Simulation summary

At the MACE-MPA-0 (machine-learned potential) level, orthorhombic Rb2Ag2HfSe4 in C222 (fixed Rb2Ag2HfS4 cell) shows a bulk modulus K of 25 GPa.
According to HSE06 hybrid DFT, monoclinic K2CaTiSe4 in P2/m has a mean bond length between the Ti site and its 6 nearest neighbours of 2.627 Å.
At the r2SCAN-L level, monoclinic Lu2Cr2C3 in C2/m (ε_biax = +1.6% in the (100) plane) (remark: doubtful: the average over energy may be far from the value at the Fermi level itself, and can even change the other way) shows a density of states N(E) averaged over approximately EF ± 0.2 eV of 0.631 states/eV per atom.
At the HSEsol+SOC level, tetragonal PbSnZnSe3 in I4mm shows a density of states N(E) averaged over approximately EF ± 0.2 eV of 0.074 states/eV per atom.
At the r2SCAN meta-GGA level, rhombohedral Al4BN4Sb in R3m shows a mean atomic volume of 12.5 Å3/atom.
At the r2SCAN meta-GGA level, monoclinic ScAlTa2O8 in P2 shows an E_onset (α = 10 μm⁻¹) of 4.787 eV, a 589 nm reflectivity of 14.31 %, an optical constant n at 589 nm of 2.217, a 589 nm extinction coefficient of 0.000, an optical constant n at 193 nm of 2.337 and a 193 nm extinction coefficient of 1.492.
At the rev-vdW-DF2 level, hexagonal Ta2MoS4Se2 in P-6m2 (ε_biax = +3% in the (0001) plane) shows a 589 nm reflectivity of 35.91 %, an optical constant n at 589 nm of 3.846, a 589 nm extinction coefficient of 0.722, an optical constant n at 193 nm of 2.068 and a 193 nm extinction coefficient of 1.948.
According to HSE06+D3(BJ), orthorhombic C2N2Te3 in Pnma (remark: doubtful) has a hole effective mass (harmonic mean over directions) of 0.744 mₑ.